First-principles data

r2SCAN meta-GGA predicts that NiCoSi$_2$ [#25] has a net spin moment of 0.12 μ_B/atom.
LDA (VWN) gives an atomically thin sheet of VSSe (two layers, turned 180°, Se over V) a net spin moment of 0.00 μ_B/atom.